First-principles data

Compound & Case & Method & Remark & ΔBE (Si 2p, same atom, with defect minus without) [eV] \\
\hline
SiO$_2$-covered Si(001) & Si atom (bonded to 4 Si at 2.34 to 2.37 Å; 4.4 Å from the defect's centre; 2.4 Å into the Si from the interface) at P on Si's site with added H (charge 0; 3.2 Å into the Si from the interface) in a stack & HSE06 ΔSCF & atoms' shifts narrowly missed their lab check; one small model of the interface; the frozen core made Si's shifts 12% too large in test molecules & -0.02 \\